## tetragonal MgY2AlN (space group #123)
GGA-PBEsol results
density of states within about 0.4 eV of the Fermi level: 0.253 states/eV per atom

## SrAu2Ga2 (space group P4/nmm), neutral Au vacancy (4-fold site), 30-atom cell
r²SCAN results
density of states within about 0.4 eV of the Fermi level: 0.437 states/eV per atom

## Mg4Zn3 (space group R-3), neutral B interstitial, 28-atom cell
r²SCAN results
density of states within about 0.4 eV of the Fermi level: 0.298 states/eV per atom

## cubic Mg2LaAg (space group #216), Zn_Mg (next to 4 Ag and 4 Mg), 1 in 16
r²SCAN results
density of states within about 0.4 eV of the Fermi level: 0.564 states/eV per atom

## tetragonal Fe2Rh8Zn2SnPb3 (space group #139)
r²SCAN results
density of states within about 0.4 eV of the Fermi level: 0.489 states/eV per atom
spin polarisation near the Fermi level: -42.65 %
highest zone-centre vibration of the computed cell: 210.0 cm⁻¹
largest spin moment on one atom: 3.418 μB
energy of mixing from FeRh4ZnPb2 and FeRh4ZnSn2 in the P4/mmm structure: 3.305 meV/atom

## KCu4S3 (space group P4/mmm)
DFT-LDA results
density of states within about 0.4 eV of the Fermi level: 0.461 states/eV per atom

## tetragonal Ni2AuGa (space group #123), neutral V_Au, 32-atom cell
HSE12 results
density of states within about 0.4 eV of the Fermi level: 0.275 states/eV per atom

## trigonal CoPdAu2In (space group #156), Mg_In, 1 in 6
HSEsol results
density of states within about 0.4 eV of the Fermi level: 0.360 states/eV per atom
net spin moment of the cell: 0.011 μB
largest spin moment on one atom: 2.171 μB

## tetragonal W2B (space group #140), Pb_W, 25% Pb
GGA-PBEsol results
density of states within about 0.4 eV of the Fermi level: 0.466 states/eV per atom

## tetragonal CaTaNi6 (space group #123)
GGA-PBEsol results
density of states within about 0.4 eV of the Fermi level: 0.878 states/eV per atom

## rhombohedral ScVCr2O6 (space group #146), Mg_Cr (site 1 of 2), 1 in 8
GGA-PBEsol results
density of states within about 0.4 eV of the Fermi level: 0.376 states/eV per atom
spin polarisation near the Fermi level: -84.40 %
net spin moment of the cell: 14 μB
largest spin moment on one atom: 2.334 μB

## rhombohedral MnCo2Al4 (space group #166)
GGA-PBEsol results
density of states within about 0.4 eV of the Fermi level: 0.493 states/eV per atom
largest spin moment on one atom: 2.652 μB

## monoclinic La5NS4 (space group #12), Zr_La (site 2 of 3), 1 in 15
HSE results
density of states within about 0.4 eV of the Fermi level: 0.352 states/eV per atom

## monoclinic Nb2NiPt (space group #12)
r²SCAN results
density of states within about 0.4 eV of the Fermi level: 0.897 states/eV per atom

## orthorhombic Co5PdNi6 (space group #65)
r²SCAN results
density of states within about 0.4 eV of the Fermi level: 0.877 states/eV per atom
spin polarisation near the Fermi level: -68.03 %
largest spin moment on one atom: 2.081 μB

## tetragonal RhCoNiAl (space group #119)
GGA-PBEsol results
density of states within about 0.4 eV of the Fermi level: 1.118 states/eV per atom
spin polarisation near the Fermi level: -39.80 %
largest spin moment on one atom: 1.265 μB

## tetragonal Ta2FeB2 (space group #127)
HSE12s results
density of states within about 0.4 eV of the Fermi level: 0.207 states/eV per atom
spin polarisation near the Fermi level: -7.32 %
largest spin moment on one atom: 3.123 μB

## trigonal Sn2GeSi9 (space group #156), neutral V_Si (site 3 of 9), 48-atom cell
r²SCAN results
density of states within about 0.4 eV of the Fermi level: 0.163 states/eV per atom

## rhombohedral BaGdO3 (space group #167)
r²SCAN results
density of states within about 0.4 eV of the Fermi level: 0.346 states/eV per atom
spin polarisation near the Fermi level: 94.26 %
largest spin moment on one atom: 6.556 μB

## tetragonal Hf12TiAl3 (space group #123), In_Al (site 1 of 2), 1 in 6
BEEF-vdW results
density of states within about 0.4 eV of the Fermi level: 1.037 states/eV per atom

## trigonal Ta2NbWCo8 (space group #156)
GGA-PBEsol results
density of states within about 0.4 eV of the Fermi level: 1.467 states/eV per atom
largest spin moment on one atom: 0.000 μB

## tetragonal Sr2MgIr4Ge3 (space group #115)
HSE03 results
density of states within about 0.4 eV of the Fermi level: 0.313 states/eV per atom

## orthorhombic Pt7Cu5 (space group #25), neutral V_Pt (site 5 of 5), 36-atom cell
r²SCAN results
density of states within about 0.4 eV of the Fermi level: 0.706 states/eV per atom

## tetragonal Ca2Au3Ga4Al (space group #115), neutral V_Ga (site 1 of 3), 30-atom cell
GGA-PBEsol results
density of states within about 0.4 eV of the Fermi level: 0.416 states/eV per atom

## tetragonal NbWMo14 (space group #123)
rev-vdW-DF2 results
density of states within about 0.4 eV of the Fermi level: 0.615 states/eV per atom

## ScCu5Ga7 (space group Cm)
DFT-LDA results
density of states within about 0.4 eV of the Fermi level: 0.270 states/eV per atom

## tetragonal BaAg2InSe4 (space group #121), neutral V_Se, 32-atom cell
r²SCAN results
density of states within about 0.4 eV of the Fermi level: 0.211 states/eV per atom

## trigonal Ru3Rh2Co7 (space group #156)
GGA-PBEsol results
density of states within about 0.4 eV of the Fermi level: 1.179 states/eV per atom
spin polarisation near the Fermi level: -9.01 %
shear modulus (Hill average): 127.7 GPa
Young's modulus (Hill average): 329.0 GPa
elastic constant C11: 457.3 GPa
elastic constant C12: 190.0 GPa

## inverse perovskite Ca3TlN, Pb_Ca, 1 in 24
r²SCAN results
density of states within about 0.4 eV of the Fermi level: 0.621 states/eV per atom

## cubic TiPtCuAl (space group #216), neutral H_i, 32-atom cell
r²SCAN results
density of states within about 0.4 eV of the Fermi level: 0.317 states/eV per atom

## tetragonal Fe5GaAl2 (space group #139)
r²SCAN results
remark: doubtful: it relaxed to a cell whose proportions differ from the given one's by over 8%
density of states within about 0.4 eV of the Fermi level: 0.647 states/eV per atom
spin polarisation near the Fermi level: -42.41 %
largest spin moment on one atom: 2.765 μB

## tetragonal Co2Al (space group #140)
GGA-PBEsol results
density of states within about 0.4 eV of the Fermi level: 1.163 states/eV per atom
spin polarisation near the Fermi level: -58.69 %
largest spin moment on one atom: 1.122 μB